- LiBGeO4 (I-4): r²SCAN calculated band gap 5.51 eV
- InB3P4 (R3m): PET-OMAD-S (machine-learned potential) lowest optical phonon at the zone centre (negative if imaginary) 21.35 cm⁻¹
- BeCd2HgTe4 (Pm), +0.75% biaxial strain in the (010) plane: PBE0@PBE calculated band gap 1.89 eV
- ordered Ta0.5Nb0.5S2 (P-6m2): LAK (remark: doubtful: it includes the strain energy of another functional's geometry) formation energy -1.15 eV/atom